Simulation summary

We ran HSE06+D3 on Ga2SeS [P63mc] and found that its formation energy is -0.71 eV/atom.